Simulation summary

According to DFT-HSE06, the (111) Y₆Al₂C surface in Fm-3m (film thickness 11.1 Å) has a DOS near E_F (about ±0.2 eV) of 0.490 states/eV per atom.